Calculated properties

LiBeAs (#129) / GW (G₀W₀@r2SCAN) / calculated least direct gap: 2.36 eV / quasiparticle weight at valence top: 0.79 / quasiparticle weight at conduction bottom: 0.80 / calculated band gap with spin-orbit coupling: 1.97 eV / calculated least direct gap with spin-orbit coupling: 2.26 eV
K₂MoOCl₅ (#107) / DFT-HSE06 / calculated least direct gap: 3.04 eV
Ra₂Cu₂O₃ (#12) / DFT-HSE06 / calculated least direct gap: 3.41 eV / calculated band gap with spin-orbit coupling: 3.04 eV / calculated least direct gap with spin-orbit coupling: 3.40 eV
AgHI (C2/m) / r2SCAN+rVV10 / calculated least direct gap: 2.56 eV / calculated band gap with spin-orbit coupling: 2.29 eV
CsLiThSe3 (Cmcm) / DFT-HSE06 / calculated least direct gap: 3.19 eV / calculated band gap with spin-orbit coupling: 3.16 eV / calculated least direct gap with spin-orbit coupling: 3.18 eV
Na₃CuFe₃O₈ (#166) / DFT-HSE06 / calculated least direct gap: 0.98 eV
C₇H₃BaNO₄ (#15) / DFT-HSE06 / calculated least direct gap: 4.54 eV / calculated band gap with spin-orbit coupling: 4.46 eV
CsS2IO8 (C2/m) / DFT-HSE06 / calculated least direct gap: 4.29 eV / calculated band gap with spin-orbit coupling: 4.05 eV / calculated least direct gap with spin-orbit coupling: 4.29 eV